When ordered In₀.₅Al₀.₅N in Pna2₁ is calculated with HSEsol, the formation energy per atom is -0.8 eV per atom.
We ran HSE06 on AgZnGaTe₃ in C222₁ and found that its formation energy per atom is -0.5 eV per atom.
When Ti15ReS32 in Cm is calculated with r2SCAN, the formation energy per atom is -1.4 eV per atom.
We ran r2SCAN on spinel-type HgAl₂Se₄ and found that its formation energy per atom is -0.8 eV per atom.
We ran r2SCAN on NiCu6 in R-3m and found that its formation energy per atom is 0.1 eV per atom.
When SrAu₅ in P6/mmm is calculated with r2SCAN, the formation energy per atom is -0.5 eV per atom.
When Na₂Zn₂S₃ in P2₁/c is calculated with r2SCAN, the formation energy per atom is -1.1 eV per atom.
We ran r²SCAN+D4 on rhombohedral GST-427 and found that its formation energy per atom is -0.1 eV per atom. Experimentally, it has a formation enthalpy of -134.9 kJ/mol (layered tetradymite-like, 298 K, silver-saturated, extrapolated from 455-505 K, EMF of galvanic cells).
When Hf5CN4 in R-3m is calculated with r2SCAN, the formation energy per atom is -1.8 eV per atom.
When half-Heusler lithium zinc arsenide is calculated with HSE06, the formation energy per atom is -0.6 eV per atom.
We ran r2SCAN on chrome carbide in Cmcm (no spin) and found that its formation energy per atom is 0.1 eV per atom. As measured, Cr3C2 (orthorhombic, Pnma) has a formation enthalpy of -87.8 kJ/mol (298 K).
We ran r2SCAN on α-diniobium carbide in Pnma and found that its formation energy per atom is -0.6 eV per atom. Measurements on Nb2C (phase not stated) find a formation enthalpy of -45.4 kcal/mol (298 K).